First-principles data

At the DFT (r2SCAN) level, Cu1 Ga6 La1 [P4/mmm] shows a PDOS(EF) of lanthanum 5d orbitals per eV per atom of La of 0.22, a PDOS(EF) of lanthanum 4f orbitals per eV per atom of La of 0.13, a PDOS(EF) of copper 3d orbitals per eV per atom of Cu of 0.033, a PDOS(EF) of gallium 4s orbitals per eV per atom of Ga of 0.043 and a PDOS(EF) of gallium 4p orbitals per eV per atom of Ga of 0.13.
According to DFT (r2SCAN), In2 Ni8 P1 [P4/mmm] has a PDOS(EF) of nickel 3d orbitals per eV per atom of Ni of 0.62, a PDOS(EF) of indium 5s orbitals per eV per atom of In of 0.081, a PDOS(EF) of indium 5p orbitals per eV per atom of In of 0.088 and a PDOS(EF) of phosphorus 3p orbitals per eV per atom of P of 0.14.
At the DFT (r2SCAN) level, Ca3 Ga8 Pt3 [C2/m] shows a PDOS(EF) of calcium 3d orbitals per eV per atom of Ca of 0.27, a PDOS(EF) of platinum 5d orbitals per eV per atom of Pt of 0.20, a PDOS(EF) of gallium 4s orbitals per eV per atom of Ga of 0.045 and a PDOS(EF) of gallium 4p orbitals per eV per atom of Ga of 0.30.
At the DFT (r2SCAN) level, Al2 La1 Pd1 [Cmcm] shows a PDOS(EF) of lanthanum 5d orbitals per eV per atom of La of 0.80, a PDOS(EF) of lanthanum 4f orbitals per eV per atom of La of 0.061, a PDOS(EF) of palladium 4d orbitals per eV per atom of Pd of 0.13 and a PDOS(EF) of aluminum 3p orbitals per eV per atom of Al of 0.35.
According to DFT (r2SCAN), Nb1 Sc4 Zn5 [P4/mmm] has a PDOS(EF) of scandium 3d orbitals per eV per atom of Sc of 1.07, a PDOS(EF) of niobium 4d orbitals per eV per atom of Nb of 1.02 and a PDOS(EF) of zinc 3d orbitals per eV per atom of Zn of 0.018.
According to DFT (r2SCAN), Ag2 Cu1 Mg4 [R-3m] has a PDOS(EF) of copper 3d orbitals per eV per atom of Cu of 0.053 and a PDOS(EF) of silver 4d orbitals per eV per atom of Ag of 0.020.
According to DFT (r2SCAN), Mo3 Rh1 Ti4 [Pmmm] has a PDOS(EF) of titanium 3d orbitals per eV per atom of Ti of 0.98, a PDOS(EF) of molybdenum 4d orbitals per eV per atom of Mo of 1.19 and a PDOS(EF) of rhodium 4d orbitals per eV per atom of Rh of 0.25.
At the DFT (r2SCAN) level, La3NiSn [P63/mmc] shows a PDOS(EF) of lanthanum 5d orbitals per eV per atom of La of 1.29, a PDOS(EF) of lanthanum 4f orbitals per eV per atom of La of 0.17, a PDOS(EF) of nickel 3d orbitals per eV per atom of Ni of 0.68, a PDOS(EF) of tin 5s orbitals per eV per atom of Sn of 0.046 and a PDOS(EF) of tin 5p orbitals per eV per atom of Sn of 0.38.